| crystal | space group | case | theory | remark | substitution energy [eV] |
|---|---|---|---|---|---|
| trilayer nickelate La₄Ni₃O₈ | - | In_Ni center (site 2 of 2), 1 in 6 | GGA-PBEsol | doubtful | 0.5 |
| Ba₂Zn₄Ga₃Ge | C222, no. 21 | Hg_Ga center (5-fold site), 1 in 9 | HSE06 | doubtful | 0.1 |
| Nb₅Se₄ | I4/m, no. 87 | Al_Nb center (7-fold site), 1 in 15 | r²SCAN | - | 1.4 |
| CaWO₄ | I4₁/amd, no. 141 | Nb_W center, 1 in 6 | HSE06 | - | 1.8 |
| Heusler VRu₂Ga | - | Fe_Ru center, 1 in 16 | TM | doubtful: it includes the strain energy of another functional's geometry | 0.6 |
| Sr₃ScCrO₆ | R3̄c, no. 167 | Cl_O center, 1 in 24 | r²SCAN | not the ground state | 4.3 |
| ScZrRuIn | P4mm | Ti substituting for Sc, 1 in 8 | HSE06 | doubtful: it includes the strain energy of another functional's geometry | 0.8 |
| hexagonal Mn3Ge | P63/mmc | Na substituting for Mn, 1 in 18 | HSE06 | doubtful: it includes the strain energy of another functional's geometry | -0.4 |
| HfZr₂CN₂ | I4/mmm, no. 139 | Si_C center, 1 in 5 | AM05 | doubtful: it includes the strain energy of another functional's geometry | 3.5 |
| Ti₂Pt₂Cu₂InAl | P4̄m2, no. 115 | Nb_Ti center (14-fold site), 1 in 8 | BEEF-vdW | - | 0.7 |
| TaCo₂ | Fd3̄m, no. 227 | Re_Co center, 1 in 16 | SevenNet-l3i5 (machine-learned potential) | - | -0.1 |
| In₃Al₅P₆As₂ | Pm, no. 6 | Hg_In center (site 2 of 3), 1 in 6 | GAM | - | 1.8 |